According to HSE06, B on Ga's site next to Cd on Ga's site in wurtzite GaN (space group P63mc) (charge 0, spin 1/2, about C1 symmetry, nucleus: Cd with 4 N at 2.14 to 2.35 Å, part of the defect, 2.35 Å from the atom with the most spin) (remark: the isotropic part lacks core polarization) has a cadmium-111 principal hyperfine constant smallest in magnitude of 281 MHz, a cadmium-111 principal hyperfine constant of middle magnitude of 398 MHz and a largest-magnitude principal value of the ¹¹¹Cd hyperfine tensor of 405 MHz.